{"formula": "Cl transfer from adsorbed SiCl3OC(CH3)(CHC(CH3)(O)) to the Si-terminated (011) surface of MnP-type RhSi (lattice constants b < a < c) to form SiCl2OC(CH3)(CHC(CH3)(O))* and Cl*", "xc": "RPBE//rev-vdW-DF2", "apparent activation barrier, referenced to the gas-phase reactant [eV]": 0.66}
{"formula": "Pca2₁ ZrO2 with 3.12% Sr on cation sites, compensated by vacancies on 1.56% of O sites", "case": "(111) film, 0% biaxial strain, Zr31SrO63 SQS cell, homogeneous polarization switching via the tetragonal phase", "xc": "r2SCAN+rVV10", "remark": "not checked against measurements", "energy barrier to polarisation reversal, ΔEb [meV per formula unit]": 39.7, "ΔE between final and initial polarization states, E_final − E_initial, with dopants kept on their original sites [meV per formula unit]": 26.3, "half of the polarisation reversal 2P_s along the c-axis [μC cm⁻²]": 48.3, "out-of-plane component of the spontaneous polarization (Ps) [μC cm⁻²]": 28.1}
{"formula": "bare Pt(111)", "case": "reaction MoCl5 → MoCl4* + Cl* at a full inhibitor layer of (dimethylamino)trimethylsilane (bound by SiMe3(NMe2) → SiC5H14N* + ½ H2; 1.8 per nm²), less one molecule per cell,, 1.67 nm² cell, gas at 10 Pa", "xc": "transition-state theory on optB88-vdW//r2SCAN+rVV10", "remark": "not checked against measurements; an unconfirmed saddle; its electronic state is in doubt; the product can fall back, so it assumes a further step that takes 1 s; with estimated vibrations", "log10 of the net rate per site in s⁻¹ at 250 °C, for this reaction in the absence of competing ones": 0.7, "log10 of the net rate per site in s⁻¹ at 400 °C, for this reaction in the absence of competing ones": 0.7, "log10 of the net rate per site in s⁻¹ at 550 °C, for this reaction in the absence of competing ones": 0.7}
{"formula": "gas-phase bond cleavage in V(SiH3)Cl3⁻ yielding V(SiH3)Cl2 + Cl⁻", "xc": "ωB97M-V//ωB97X-D3(BJ)", "remark": "not checked against measurements; unsure, as CCSD(T) disagrees", "dissociation energy at 0 K [eV]": 3.42}
{"formula": "monoclinic HfO2(-111) hydroxylated to 2.3 bridged and 2.3 terminal OH groups/nm²", "case": "intact adsorbed MeCHO, surface coverage 0.76 nm⁻²", "xc": "r2SCAN on r2SCAN+rVV10 geometries", "remark": "a bond of the surface opens", "adsorbate-induced vacuum level shift relative to the adsorbate-free surface [eV]": -0.04}
{"formula": "amorphous Ga-Zn oxide (Ga:Zn = 1:1)", "case": "O atom (bonded to 2 Ga and 1 Zn; 3.44 Å from the defect) at interstitial H (charge +1; as a hydroxyl; nearest metals Ga at 2.4 Å, Ga at 2.4 Å, Ga at 2.9 Å, Ga at 3.1 Å and Ga at 3.7 Å)", "xc": "LAK on r2SCAN geometries", "remark": "such values missed their lab check; a learned potential made the glass", "NQCC C_Q for ¹⁷O [MHz]": 4.98}
{"formula": "H/Si(100)-(2×1) with H-Si-Si-H dimers", "case": "etch step (*Si)2(*SiH)SiI + HI(g) → (*Si)2SiI2 + *SiH2 (HI breaking the Si-Si dimer bond), simulation cell of 1.18 nm²", "xc": "HSE06-D3(BJ)//r2SCAN+rVV10", "remark": "its k-points omit Γ, so the gap may be too wide", "calculated pre-reaction bandgap of the thin slab with surface states [eV]": 2.11, "highest occupied level of the slab relative to the vacuum level before reaction [eV]": -5.70, "E_LUMO − E_vac of the slab before reaction [eV]": -3.59, "calculated thin-slab band gap including surface states after the reaction step and removal of any gaseous product [eV]": 2.17, "vacuum-aligned highest occupied level of the product slab, free of gaseous products [eV]": -5.60, "vacuum-referenced energy of the slab's lowest unoccupied state after reaction and desorption of any volatile product [eV]": -3.43}
{"formula": "gas-phase cleavage of the parent ion VO(NH2)⁺ into the fragment ion V(NH2)⁺ and atomic O", "xc": "ωB97M-V//ωB97X-D3(BJ)", "remark": "not checked against measurements; unsure, as CCSD(T) disagrees", "dissociation energy at 0 K [eV]": 5.13}
{"formula": "bare C54-phase TiSi2(001)", "case": "reaction Ru(acac)2(CO)2 → Ru(acac)2(CO)* + CO* (with further changes of bonds; Ru(acac)2(CO)2 = bis(acetylacetonato)dicarbonylruthenium), A = 1.57 nm² per cell", "xc": "optB88-vdW//r2SCAN+rVV10", "remark": "r2SCAN+rVV10 missed its lab check on barriers; a lower path may exist; the slab has a lower form", "ΔETS (vs. separated reactants) [eV]": -2.02}
{"formula": "AuGa2", "sg": "Fm-3m", "xc": "GGA-PBEsol", "remark": "not checked against measurements", "total Fermi surface area, summed over both spins [Å⁻²]": 29.8, "Fermi velocity averaged over the Fermi surface [×10⁵ m/s]": 12.2, "DOS at EF [states/(eV atom)]": 0.303}
{"formula": "the reaction CH3C(O)CHC(C)O* → CH3C(O)CHCC* + O* on Si-terminated CoSi2(111)", "xc": "r2SCAN+rVV10//rev-vdW-DF2", "remark": "not checked against measurements; the surface itself rearranges", "ΔE of reaction with adsorbates at infinite separation [eV]": 0.30}
{"formula": "formation of cyclo[CCCHCHCH]* and H* from cyclo[CCHCHCHCH]* on the IrAl(110) facet with Al/Ir termination", "xc": "harmonic transition-state theory on optB88-vdW//rev-vdW-DF2", "remark": "the same calculation in rev-vdW-DF2 missed its lab check on barriers", "log10 of the forward rate coefficient in s⁻¹ at 200 °C": 8.9, "log10 of the forward rate coefficient in s⁻¹ at 300 °C": 9.7, "log10 of the forward rate coefficient in s⁻¹ at 400 °C": 10.2, "common logarithm of the rate constant of the back reaction in s⁻¹ per site, at 300 °C and unit coverages": 5.0}
{"formula": "the gas-phase reaction XeF2 → XeF + F", "xc": "a collision-limit estimate on CCSD(T)//PBE0-D3(BJ)", "remark": "not checked against measurements", "upper limit of log10 k∞ (k∞ in s⁻¹) at 200 °C": -8.5, "upper limit of log10 k∞ (k∞ in s⁻¹) at 300 °C": -4.0, "upper limit of log10 k∞ (k∞ in s⁻¹) at 400 °C": -0.8}
{"formula": "the gas-phase dissociative ionization e⁻ + GeMe3(SiH3) → GeMe2(SiH3)⁺ + CH3 + 2 e⁻", "xc": "ωB97M-V//ωB97X-D3(BJ)", "remark": "not checked against measurements", "thermochemical threshold at 0 K [eV]": 9.74}
{"formula": "In-Ga-Zn oxide (amorphous, 1:1:2 metal atomic ratio)", "case": "nearest metal to an H on metal at an O vacancy holding one H (charge +1)", "xc": "LAK ΔSCF on r2SCAN geometries", "remark": "not checked against measurements; a learned potential made the glass; some sites include a lasting rearrangement of the glass", "intersite spread in the chemical shift of the Ga 2p photoelectron binding energy (1σ, restricted to the 5 sites where that atom is Ga) [eV]": 0.22, "intersite spread in the chemical shift of the Zn 2p photoelectron binding energy (1σ, restricted to the 9 sites where that atom is Zn) [eV]": 0.26}
{"formula": "B6Rh8Sr3", "sg": "Fmmm, #69", "case": "r2SCAN-relaxed structure, a < b < c", "xc": "PBEsol + Boltzmann transport with a constant mean free path", "remark": "the same calculation in r2SCAN missed its lab check", "apparent Hall density at T = 295 K based on the magnitude of the average RH [×10²² cm⁻³]": 1.58, "ratio of Hall mobility to mean free path (in nm) at 295 K [cm2/V·s]": 1.84}
{"formula": "NiCl2* + H* -> NiCl* + HCl* on Ni/Si-terminated NiSi (111)", "xc": "r2SCAN+rVV10//rev-vdW-DF2", "remark": "this method puts whole depositions too far uphill", "ΔE of reaction with adsorbates at infinite separation [eV]": 1.37}
{"formula": "isolated neutral Cl–W diatomic system", "case": "lowest-energy electronic solution found, head-on encounter, energy as ECM", "xc": "scalar-relativistic ωB97M-V", "remark": "not checked against measurements", "internuclear separation at closest approach for E = 300 eV [Å]": 0.825, "internuclear separation at closest approach for E = 1000 eV [Å]": 0.589, "internuclear separation at closest approach for E = 3000 eV [Å]": 0.4173}
{"formula": "InGaZnO4 (amorphous, bare surface)", "case": "C atom (bonded to 3 H and C; one of 2 alike) of intact adsorbed iPrOH, surface coverage 0.86 nm⁻²", "xc": "HSE06 ΔSCF on r2SCAN+rVV10 geometries", "remark": "its lab check passed, but had no case like this; one small patch, and a learned potential made the glass", "C 1s BE (vs. E_vac of the adsorbate-free surface, one-point calibration to experiment) [eV]": 290.70}
{"formula": "In-Ga-Zn oxide (amorphous, 2:1:1 metal atomic ratio)", "case": "In atom (bonded to 6 O; 3.68 Å from the defect) at interstitial H (charge +1; as a hydroxyl; nearest metals Zn at 2.5 Å, In at 2.5 Å, In at 2.6 Å, Ga at 2.7 Å and In at 3.1 Å)", "xc": "r²SCAN", "remark": "such values missed their lab check, which had only other elements; a learned potential made the glass", "¹¹⁵In nuclear quadrupole coupling constant (C_Q) [MHz]": 296, "EFG asymmetry parameter η": 0.76}
{"formula": "regular Si-Si bond near the SiO2/Si0.5Ge0.5(001) interface with Si0.5Ge0.5 strained to Si", "case": "1.6 Å into the Si0.5Ge0.5 from interface 1, total charge 0, reaction: Si-Si + HF → Si-F + H-Si", "xc": "r2SCAN + harmonic transition-state theory", "remark": "one path at one site in one model; the products have a lower arrangement; only H's modes are counted; no tunnelling; not checked against measurements", "kH/kD for the reverse reaction at 125 °C": 2.4, "kH/kD for the reverse reaction at 400 °C": 1.8}
{"formula": "gaseous SnCl3(NMe2)⁻", "case": "doublet, anion of: trichloro(dimethylamido)tin", "xc": "ωB97X-D3(BJ)", "ZPE [eV]": 2.300}
{"formula": "amorphous In-Zn oxide (In:Zn = 5:1)", "case": "In atom (neighbours O at 2.12, 2.13, 2.13, 2.15 and 2.18 Å; nearest metal Zn at 2.98 Å; 4.74 Å from the defect) at an O vacancy (charge +1; the missing O was bonded to 1 In and 2 Zn; nearest metals In at 1.7 Å, Zn at 2.1 Å, Zn at 2.7 Å, In at 3.6 Å and In at 3.6 Å)", "xc": "LAK on r2SCAN geometries", "remark": "a learned potential made the glass; this form is never the stable one in HSE06", "local s spin magnetization inside the PAW sphere [electrons]": 0.002, "p component of the local spin magnetization in the PAW sphere [electrons]": 0.002, "local d spin magnetization in the PAW sphere [electrons]": 0.001}
{"formula": "amorphous Al2O3 with 7.2 OH per nm²", "case": "reaction O-H* + MoOCl4 → O-MoOCl3* + HCl, 1.11 nm² cell, gas at 10 Pa", "xc": "transition-state theory on rev-vdW-DF2//r2SCAN+rVV10", "remark": "this method missed its lab check on sticking probabilities; one patch of a glass that a learned potential made; other bonds change too; the slab has a lower form", "common logarithm of the rate coefficient for the reverse process (per second) at 250 °C": 8.3, "lg of the reactive collision probability at the surface at 250 °C": 0.0}